Simulation summary

According to r²SCAN, the (101̄1) facet of Mn₃C₂ (R3̄c) (Mn-terminated, with C, Mn and C beneath) has an outward relaxation of surface Mn atoms relative to the slab center of -0.16 Å.
According to r2SCAN+U, the (110) facet of VCaO₃ (P1̄) (O-terminated, with O and Ca beneath) has an outward relaxation of surface O atoms relative to the slab center of 0.07 Å.
According to r²SCAN, the (101) facet of InZn₂Ca (Pmma) (terminated by a half-occupied layer of Zn, with Ca beneath) has an outward relaxation of surface Zn atoms relative to the slab center of -0.21 Å.
At the r²SCAN level, the (301) surface of CoPt8 (I4/mmm) (ending in CoPt8 over CoPt8) shows an outward relaxation of surface Pt atoms relative to the slab center of -0.01 Å and an outward relaxation of surface Co atoms relative to the slab center of -0.08 Å.
According to r2SCAN+rVV10, the (201̄) facet of Ti₃Te₄ (C2/m) (Te-terminated, with Te and Ti beneath) has an outward relaxation of surface Te atoms relative to the slab center of 0.05 Å.
At the r²SCAN level, the (213̄0) facet of VS (P6₃/mmc) (S-terminated, with 2 V, S and S beneath) shows an outward relaxation of surface S atoms relative to the slab center of -0.03 Å.
At the r²SCAN level, the (0001) facet of Mn₃La₁₁C₁₈ (R3̄) (La-terminated, with La₉Mn₃C₁₈ beneath) shows an outward relaxation of surface La atoms relative to the slab center of 0.32 Å.
At the r²SCAN level, the (110) surface of BaPd2Si2 (Cmcm) (ending in 2 Si over BaPd2) shows an outward relaxation of surface Si atoms relative to the slab center of -0.06 Å.
According to r2SCAN+U, the (111) surface of Ba2CoWO6 (Fm-3m) (ending in half a plane of Co over BaO3) has an outward relaxation of surface Co atoms relative to the slab center of -0.58 Å.
According to r²SCAN, the (102) facet of permingeatite (Cu₃SbSe₄) (Se-terminated, with Cu₃SbSe₂ beneath) has an outward relaxation of surface Se atoms relative to the slab center of -0.14 Å.
At the r2SCAN+rVV10 level, the (111) facet of PrTeCl (P4/nmm) (Pr-terminated, with Te beneath) shows an outward relaxation of surface Pr atoms relative to the slab center of -0.44 Å.
At the r²SCAN level, the (0001) facet of shandite Sn₂Co₃S₂ (terminated by a half-occupied layer of Sn, with S beneath) shows an outward relaxation of surface Sn atoms relative to the slab center of -0.01 Å.
At the r²SCAN level, the (114) facet of AlZn₃Pt₄ (I4/mmm) (AlZn3Pt4-terminated, with AlZn3Pt4 beneath) shows an outward relaxation of surface Pt atoms relative to the slab center of -0.11 Å, an outward relaxation of surface Zn atoms relative to the slab center of 0.14 Å and an outward relaxation of surface Al atoms relative to the slab center of 0.00 Å.
According to r²SCAN, the (100) surface of Na2BaAl4Si4O16 (Iba2) (ending in O (out of AlO3) over Si, AlO2 (out of AlO3) and 2 O) has an outward relaxation of surface O atoms relative to the slab center of -0.56 Å.
At the r²SCAN level, the (210) surface of TiNiGe (Pnma) (ending in Ge over Ti) shows an outward relaxation of surface Ge atoms relative to the slab center of 0.09 Å.
At the r²SCAN level, the (112̄0) facet of IrBi₆O₁₂ (R3̄) (Bi-terminated, with O and BiO beneath) shows an outward relaxation of surface Bi atoms relative to the slab center of -0.16 Å.